r²SCAN with semicore states run on low-density amorphous InGaZnO4 (4.75 g/cm³), O atom (bonded to 2 In and 1 Ga at 1.81 to 2.20 Å), pristine structure from quench run 2 (remark: such values missed their lab check; a learned potential made the glass) finished: ¹⁷O quadrupole coupling C_Q (eQV_zz/h) = 4.41 MHz